Calculated properties

Compound	Space group	System	experimental value	Functional	Remark	Result
Ca3 O7 V2	Cmc2_1	-	-	r2SCAN+U	-	largest atom-resolved magnetic moment 0.77 μB
ZrNF (zirconium nitride fluoride)	P2_1/c	-	-	Boltzmann equation in the hybrid HSE06	-	relative coherence contribution to the lattice thermal conductivity at 300 K (BTE, HSE06) 9.27 %; κL,max/κL,min at 300 K (HSE06, BTE) 2.22; κL along the lowest-κ direction at 300 K (HSE06, BTE) 3.63 W/m·K; mean frequency-normalised phonon linewidth at 300 K from HSE06 Boltzmann transport 2.60 %; HSE06 lattice thermal conductivity κ_lat at 300 K, averaged over x, y and z 6.08 W/m·K
Ga2 Mg1 N4 Sn1	Pmn2_1	-	-	rev-vdW-DF2	-	formation enthalpy -0.50 eV per atom
Nb2 Ta2 Ti1	R-3m	-	-	r2SCAN, for the best-conducting or the mean polarisation	above a zero of ε1 at 2.19 eV that is too damped to count	lowest plasmon energy for the most conductive or the average polarisation 20.31 eV
SrSm2O4 (strontium samarium oxide)	Fd-3m	-	-	DFT (r2SCAN)	-	phonon thermal conductivity κph in the direction where it is highest, from the Boltzmann equation with r2SCAN at 300 K 11.67 W/m·K; r2SCAN isotope effect P = (κ_pure − κ_nat)/κ_nat on the lattice thermal conductivity at 300 K 1.82 %
Ti3W2O12	Pbcn	-	-	r2SCANh	-	optical dielectric constant 4.26; frequency of the softest optical mode at the Brillouin-zone center 45 cm⁻¹; wavenumber of the highest vibrational mode at the Brillouin zone center with TO–LO splitting 1062 cm⁻¹
filled skutterudite CaOs4Sb12	-	-	-	DFT (r2SCAN)	-	density ρ 9.11 g/cm3; formation energy ΔEcp relative to the most competing phases 5 meV per atom; cohesive energy Ec 3.97 eV per atom; density of states at the Fermi energy 0.98 per eV per atom
Ag1 N2 P1	I-42d	-	-	G0W0 from r2SCAN (with r2SCAN's spin-orbit coupling added)	-	calculated Eg^dir (G0W0+SOC) 4.15 eV; smallest vertical gap minus band gap by single-shot GW including spin-orbit effects 0.74 eV
Hg5 Te8 Tl2	I-4m2	temperature: 300	-	hybrid DFT (HSE06)	k-mesh untested	phonon thermal conductivity in the direction of highest conductivity at 300 K from HSE06 Boltzmann transport calculations 0.70 W/m·K; directionally averaged lattice thermal conductivity κL of the isotopically pure crystal at 300 K from the HSE06 phonon BTE 0.69 W/m·K; κ_lat (a axis, 300 K, HSE06 BTE) 0.70 W/m·K; lattice thermal conductivity κb at 300 K from HSE06 BTE calculations 0.70 W/m·K; κL,c (300 K, BTE, HSE06) 0.67 W/m·K
GaCl2 (gallium(II) chloride)	Pnna	-	-	AMSET without the carriers' screening of phonons (r2SCAN's bands fitted to HSE06's, with spin-orbit coupling)	-	fraction of hole scattering due to polar phonons in the pure crystal at 600 K 86 %; best-to-worst-axis S²σ ratio at 600 K from AMSET, at the hole concentration that maximises the best-axis S²σ 3.3; p-type PF_max (AMSET, best axis, 600 K) 0.6 μW/(cm K²); hole conductivity σp from AMSET (10¹⁹ holes/cm³, 600 K) 0.00 S/cm; μh (p = 10¹⁹ cm⁻³, 600 K, AMSET) 0.0 cm²/(V s)
In1 O6 Os1 Sr2	P2_1/c	-	-	hybrid DFT (HSE06)	-	calculated minimum direct energy gap 2.54 eV
CuGa2AsTe2	I-4m2	-	-	DFT (r2SCAN)	-	κ_lat along the a axis at 300 K from the phonon Boltzmann equation in r2SCAN 15.23 W/m·K; lattice contribution to the thermal conductivity along b at 300 K (Boltzmann transport, r2SCAN meta-GGA) 15.23 W/m·K; lattice thermal conductivity along the c axis at 300 K (BTE, r2SCAN) 9.09 W/m·K; mean free path above which phonons carry half of the heat at 300 K (Boltzmann transport, r²SCAN) 111.4 nm; directionally averaged lattice thermal conductivity κl at 300 K for a monoisotopic composition (Peierls–Boltzmann equation, r2SCAN) 13.57 W/m·K; four-phonon scattering fraction for heat-carrying modes at 300 K from the Boltzmann transport equation with r2SCAN 13.7 %
AgGaSnSe4	I-4	-	AgGaSnSe4 (tetragonal): density = 5.419 g/cm³ (calculated from X-ray cell)	DFT (r2SCAN)	-	density ρ 5.28 g/cm3; formation energy ΔEcp relative to the most competing phases 2 meV per atom; cohesive energy Ec 3.22 eV per atom
Ni2Mn3O8	C2/m	temperature: 300, mass of: Ni, mass: 184.0	-	Boltzmann equation in r2SCAN+U, with Ni's mass set to 184	-	mean phonon Γ/ω at 300 K (r2SCAN+U BTE, atomic mass of one species altered) 0.82 %; interband tunnelling share of the lattice thermal conductivity at 300 K (Boltzmann equation, r²SCAN+U, modified mass for one element) 1.27 %; τ_4ph⁻¹/τ_tot⁻¹ of heat-carrying modes (300 K, BTE, r²SCAN+U, modified mass for one element) 3.0 %; phonon mean free path at 50% cumulative lattice thermal conductivity at 300 K (BTE, r2SCAN+U, one element's mass changed) 144.8 nm
chalcopyrite silver aluminium telluride	-	-	-	r2SCAN+rVV10 with independent particles and HSE06's gap, where absorption reaches 1 per μm	-	photon energy at α = 1 × 10⁴ cm⁻¹ 2.30 eV
F6 O4 Pb1 Zr3	Fm-3m	-	-	hybrid DFT (HSE06)	-	calculated minimum direct energy gap 4.88 eV; calculated band gap with SOC 3.83 eV
FeSn3	Cmce	-	-	DFT (r2SCAN)	-	formation enthalpy 0.16 eV per atom
wurtzite-derived Zn3WN4	-	element: N, hole: whole	-	r2SCAN, with a whole hole	-	first inflection point of the N K-edge with a full core hole 398.0 eV; position of the first N K-edge XANES peak (full core hole) 398.5 eV; full-core-hole (FCH) N 1s photoabsorption cross section at the lowest-energy peak 1.391 Mb; photon energy of the most intense N 1s NEXAFS resonance with a full core hole 400.2 eV
Al4CO4 (aluminium tetraoxycarbide)	Cmc2_1	-	-	a fit to the RPA's screening (on r2SCAN's bands)	-	inverse screening radius 1.31 Å⁻¹
Heusler Co2NbAl	Fm-3m	-	-	r2SCAN, for the best-conducting or the mean polarisation	above a zero of ε1 at 0.51 eV that is too damped to count	lowest plasmon energy for the most conductive or the average polarisation 16.79 eV
Cs2 Te3	Cmc2_1	-	-	hybrid DFT (HSE06)	-	calculated minimum direct energy gap 1.26 eV
As1 S1 Sn1	P-1	temperature: 300, mass of: Sn, mass: 72.6	-	Boltzmann equation in r2SCAN+rVV10, with Sn's mass set to 72.6	-	share of κ_lat due to interband phonon tunnelling at 300 K (r2SCAN, Boltzmann equation, mass substitution on one element) 1.94 %; r2SCAN BTE 4ph share of heat-carrying phonon scattering at T = 300 K with mass substitution on one element 14.1 %; phonon mean free path at 50% cumulative lattice thermal conductivity at 300 K (BTE, r2SCAN, one element's mass changed) 21.7 nm; lattice thermal conductivity along the a axis at 300 K from the Boltzmann transport equation in r2SCAN with the atomic mass of one element changed 2.62 W/m·K; b-axis lattice thermal conductivity at 300 K (BTE, r2SCAN) with the atomic mass of one element changed 6.54 W/m·K; κL along c at 300 K (r2SCAN BTE, mass of one atomic species changed) 2.37 W/m·K
Mg1 Se1 Te1 Zn1	R3m	-	-	DFT (r2SCAN)	-	magnetic moment 0.00 Bohr magnetons per atom
Cu2 Ga2 Se1 Te3	C2	-	-	DFT (r2SCAN)	-	phonon thermal conductivity κph in the direction where it is highest, from the Boltzmann equation with r2SCAN at 300 K 9.35 W/m·K
N6 Zr5	C2/m	-	-	PBEsol with the coupling to phonons	-	electronic heat capacity coefficient γel 10.61 mJ/(mol K²)
Cu2 Ga1 Y3	Cmcm	(0 4 1) slab	-	DFT (r2SCAN)	-	surface energy 1.13 J/m2
Cd3 Mg2 Se5	I-4m2	-	-	r2SCAN+rVV10	-	density ρ 4.73 g/cm3; formation energy ΔEcp relative to the most competing phases 12 meV per atom; cohesive energy Ec 3.13 eV per atom
TlScSe2	R-3m	-	-	r2SCAN+rVV10	-	shear modulus 30 GPa; E-modulus 75 GPa
Ga5 Ni2 Y1	Immm	(1 1 0) slab, without spin polarization	-	DFT (r2SCAN)	-	surface energy 1.26 J/m2
C-type ferric metaphosphate	-	-	-	r2SCAN+U	-	formation enthalpy -2.30 eV per atom
Sr(SCN)2 (strontium thiocyanate)	C2/c	-	-	DFT-PBEsol	-	bulk elastic modulus 26 GPa
Ge1 I1 Na1 O6	P312	(0001) slab	-	DFT (r2SCAN)	may be polar	surface energy 1.09 J/m2